DFT results

formula, space group, functional, result
Y3AgCu2Se6, P31m, DFT (r2SCAN), ionisation energy of a hydrogen-like donor 81.4 meV; donor Bohr radius 5.9 Å; static dielectric constant for point-charge screening 15.0
cubic RbBaZrNbO6, #216, DFT (r2SCAN), ionisation energy of a hydrogen-like donor 0.3 meV; static dielectric constant for point-charge screening 222.8
orthorhombic LiHg2GaS4, #31, DFT (r2SCAN), ionisation energy of a hydrogen-like donor 17.7 meV; donor Bohr radius 31.5 Å; static dielectric constant for point-charge screening 13.0
cubic NaSr7O7F, #198, DFT (PBEsol), ionisation energy of a hydrogen-like donor 29.52 meV; donor Bohr radius 14.7 Å; static dielectric constant for point-charge screening 16.3